{"formula": "tetragonal Hf3Fe2Cu", "sg": "P4/mmm", "case": "Pt_Fe center, 1 out of 8", "xc": "DFT-PBEsol", "lattice constant a [Å]": 3.126, "lattice constant c [Å]": 9.615, "mean distance from the doped site to its 8 nearest neighbours [Å]": 2.762, "change in volume per atom [%]": 1.874}
{"formula": "tetragonal Zr2Pd9Ga", "sg": "P4/mmm", "case": "Hf_Zr center, 1 out of 4", "xc": "optB88-vdW", "density of states within about 0.4 eV of the Fermi level [states/eV per atom]": 0.338}